an O vacancy in amorphous In-Ga-Zn oxide (In:Ga:Zn = 3:2:1), mean over samples by HSE06 (relaxed in HSE06) + transition-state theory with r²SCAN prefactors (remark: a learned potential made the glass; not checked against measurements) => log10 of the defect diffusion coefficient in cm²/s at 100 °C, with the Fermi level at the CBM and trapping at charge 0 -20.2
interstitial H in loosely packed, low-density amorphous InGaZnO4 (5.53 g/cm³), N = 168 atoms, sample 7 by HSE06 + transition-state theory with r²SCAN prefactors (remark: a learned potential made the glass; the activation energy is too high, to judge by measurements) => log10 of the defect diffusion coefficient in cm²/s at 100 °C, with the Fermi level at the CBM and trapping at charge -1 -16.3, log10 of the defect diffusion coefficient in cm²/s at 200 °C, with the Fermi level at the CBM and trapping at charge -1 -13.0, log10 of the defect diffusion coefficient in cm²/s at 300 °C, with the Fermi level at the CBM and trapping at charge -1 -11.0, log10 of the defect diffusion coefficient in cm²/s at 400 °C, with the Fermi level at the CBM and trapping at charge -1 -9.5
H_i in a-Ga-Zn-O (Ga:Zn = 1:2), N = 156 atoms, sample 1 by DD-PBE0 + transition-state theory with r²SCAN prefactors (remark: a learned potential made the glass; the activation energy is too high, to judge by measurements) => log10 D (cm²/s) at 100 °C, q = +1 -16.9, log10 D (cm²/s) at 200 °C, q = +1 -13.7, log10 D (cm²/s) at 300 °C, q = +1 -11.6, log10 D (cm²/s) at 400 °C, q = +1 -10.2
interstitial H in amorphous Ga-Zn oxide (Ga:Zn = 1:1), 162-atom sample no. 7 by HISS + transition-state theory with r²SCAN prefactors (remark: a learned potential made the glass; the activation energy is too high, to judge by measurements) => log10 of the defect diffusion coefficient in cm²/s at 100 °C, with the Fermi level at the CBM and trapping at charge -1 -23.0, log10 of the defect diffusion coefficient in cm²/s at 200 °C, with the Fermi level at the CBM and trapping at charge -1 -18.4, log10 of the defect diffusion coefficient in cm²/s at 300 °C, with the Fermi level at the CBM and trapping at charge -1 -15.4, log10 of the defect diffusion coefficient in cm²/s at 400 °C, with the Fermi level at the CBM and trapping at charge -1 -13.3
H_i in a-In-Sn-O (In:Sn = 5:1), N = 155 atoms, sample 1 by r²SCAN + transition-state theory (remark: a learned potential made the glass; the activation energy is too high, to judge by measurements on In-Ga-Zn oxides) => log10 D (cm²/s) at 100 °C, q = +1 -18.5, log10 D (cm²/s) at 200 °C, q = +1 -15.0, log10 D (cm²/s) at 300 °C, q = +1 -12.7, log10 D (cm²/s) at 400 °C, q = +1 -11.1
interstitial H in amorphous SnO2, 156-atom sample no. 1 by HSE06 + transition-state theory with r²SCAN prefactors (remark: a learned potential made the glass; the activation energy is too high, to judge by measurements on In-Ga-Zn oxides) => log10 D (cm²/s) at 100 °C, q = +1 -18.2, log10 D (cm²/s) at 200 °C, q = +1 -14.7, log10 D (cm²/s) at 300 °C, q = +1 -12.4, log10 D (cm²/s) at 400 °C, q = +1 -10.8
an O vacancy in amorphous Ga-Zn oxide (Ga:Zn = 1:5), 150-atom sample no. 7 by HSE06 (relaxed in HSE06) + transition-state theory with r²SCAN prefactors (remark: a learned potential made the glass; not checked against measurements; corrected for the glass's own relaxation) => log10 D (cm²/s) at 100 °C, q = +2 -22.6, log10 D (cm²/s) at 200 °C, q = +2 -18.1, log10 D (cm²/s) at 300 °C, q = +2 -15.2, log10 D (cm²/s) at 400 °C, q = +2 -13.2
interstitial H in amorphous In-Sn-Zn oxide (In:Sn:Zn = 4:1:1), 150-atom sample no. 4 by HISS + transition-state theory with r²SCAN prefactors (remark: a learned potential made the glass; the activation energy is too high, to judge by measurements on In-Ga-Zn oxides) => log10 D (cm²/s) at 100 °C, q = +1 -17.6, log10 D (cm²/s) at 200 °C, q = +1 -14.2, log10 D (cm²/s) at 300 °C, q = +1 -12.0, log10 D (cm²/s) at 400 °C, q = +1 -10.5
H_i in a-In-Hf-O (In:Hf = 5:1), mean over samples by r²SCAN + transition-state theory (remark: a learned potential made the glass; the activation energy is too high, to judge by measurements on In-Ga-Zn oxides) => log10 D (cm²/s) at 100 °C, q = +1 -17.3, log10 D (cm²/s) at 200 °C, q = +1 -14.0, log10 D (cm²/s) at 300 °C, q = +1 -11.8, log10 D (cm²/s) at 400 °C, q = +1 -10.2
H_i defect in amorphous In-Hf-Zn oxide, cation ratio In:Hf:Zn = 3:1:2, N = 145 atoms, sample 6 by HSE06 (relaxed in HSE06) + transition-state theory with r²SCAN prefactors (remark: a learned potential made the glass; the activation energy is too high, to judge by measurements on In-Ga-Zn oxides; corrected for the glass's own relaxation) => log10 of the defect diffusion coefficient in cm²/s at 100 °C, with the Fermi level at the CBM and trapping at charge -1 -23.3, log10 of the defect diffusion coefficient in cm²/s at 200 °C, with the Fermi level at the CBM and trapping at charge -1 -18.5, log10 of the defect diffusion coefficient in cm²/s at 300 °C, with the Fermi level at the CBM and trapping at charge -1 -15.4, log10 of the defect diffusion coefficient in cm²/s at 400 °C, with the Fermi level at the CBM and trapping at charge -1 -13.3
H_i in a-In-Ti-O (In:Ti = 5:1), N = 155 atoms, sample 1 by HSE06 (relaxed in HSE06) + transition-state theory with r²SCAN prefactors (remark: a learned potential made the glass; the activation energy is too high, to judge by measurements on In-Ga-Zn oxides; the highest saddle's energy is only estimated) => log10 D (cm²/s) at 100 °C, q = +1 -18.6, log10 D (cm²/s) at 200 °C, q = +1 -14.9, log10 D (cm²/s) at 300 °C, q = +1 -12.4, log10 D (cm²/s) at 400 °C, q = +1 -10.7
H_i defect in amorphous In-Ga-Zn oxide, cation ratio In:Ga:Zn = 10:1:1, N = 177 atoms, sample 1 by DD-PBE0 + transition-state theory with r²SCAN prefactors (remark: a learned potential made the glass; the activation energy is too high, to judge by measurements) => log10 D (cm²/s) at 100 °C, q = +1 -22.4, log10 D (cm²/s) at 200 °C, q = +1 -17.8, log10 D (cm²/s) at 300 °C, q = +1 -14.9, log10 D (cm²/s) at 400 °C, q = +1 -12.7